First-principles data

H-terminated Si(100)-(2×1) (initially one H per dimer atom) with 1.7 H atoms per nm² replaced by F, recoil ejection of F from the surface, F recoil perpendicular to and away from the surface, outermost site, 1 F–Si surface bond, cell area 1.18 nm², 0 K
functional: r²SCAN
F–Si distance (bond to the surface, before recoil): 1.62 Å
initial Bader charge of the F recoil atom: -0.86 e